Calculations on ordered Ga-for-Si substitution (1 per 16 Si sites) in Si (space group #227) (neutral Si15Ga supercell, space group F-43m, (111)[11-2] shear, all other stress components relaxed) with DFT (r2SCAN) yield a Si-Ga bond length (most elongated bond of this type) under a shear strain of 0% of 2.382 Å, a Si-Ga bond length (most elongated bond of this type) under a shear strain of 1.4% of 2.383 Å, a Si-Ga bond length (most elongated bond of this type) under a shear strain of 3.5% of 2.388 Å, a Si-Ga bond length (most elongated bond of this type) under a shear strain of 7% of 2.396 Å, a Si-Ga bond length (most elongated bond of this type) under a shear strain of 10.5% of 2.406 Å and a Si-Ga bond length (most elongated bond of this type) under a shear strain of 14% of 2.414 Å.